First-principles data

the study of adsorption in HSE06+D4 (starting from r2SCAN's structures) predicts that the (110) surface plane of AgMg$_{2}$InS$_{4}$ in Pmn2$_{1}$ (slab: large) has a H$_{2}$O adsorption energy (HSE06+D4) of -1.33 eV.
the study of adsorption in HSE06+D4 (starting from r2SCAN's structures) gives the (001) surface of HfGeO4 in I41/a (slab: large) a H$_{2}$O adsorption energy (HSE06+D4) of -1.02 eV, a NH$_{3}$ adsorption energy (HSE06+D4) of -1.16 eV and a HSE06-D4 relative adsorption energy ΔΔE_ads(H$_{2}$O − NH$_{3}$) of 0.14 eV.
the study of adsorption in HSE06+D4 (starting from r2SCAN's structures) predicts that the (100) surface plane of zircon TbVO$_{4}$ has a H$_{2}$O adsorption energy (HSE06+D4) of -0.89 eV, a NH$_{3}$ adsorption energy (HSE06+D4) of -1.05 eV and a HSE06-D4 relative adsorption energy ΔΔE_ads(H$_{2}$O − NH$_{3}$) of 0.15 eV.
the study of adsorption in HSE06+D4 (starting from r2SCAN's structures) predicts that the (110) surface of zinc-blende GaP in F-43m (slab: large) has a H$_{2}$O adsorption energy (HSE06+D4) of -1.05 eV.
the study of adsorption in HSE06+D4 (starting from r2SCAN+rVV10's structures) gives the (001) surface of BiScSe3 in Pnma a H$_{2}$O adsorption energy (HSE06+D4) of -0.53 eV.
the study of adsorption in HSE06+D4 (starting from r2SCAN's structures) gives the (0001) surface plane of rhombohedral YOF in R$\bar{3}$m a H$_{2}$O adsorption energy (HSE06+D4) of -0.61 eV, a NH$_{3}$ adsorption energy (HSE06+D4) of -0.67 eV and a HSE06-D4 relative adsorption energy ΔΔE_ads(H$_{2}$O − NH$_{3}$) of 0.05 eV.
the study of adsorption in HSE06+D4 (starting from r2SCAN's structures) gives the (0001) surface plane of Sc$_{6}$WO$_{12}$ in R$\bar{3}$ a H$_{2}$O adsorption energy (HSE06+D4) of -0.89 eV, a NH$_{3}$ adsorption energy (HSE06+D4) of -0.87 eV and a HSE06-D4 relative adsorption energy ΔΔE_ads(H$_{2}$O − NH$_{3}$) of -0.02 eV.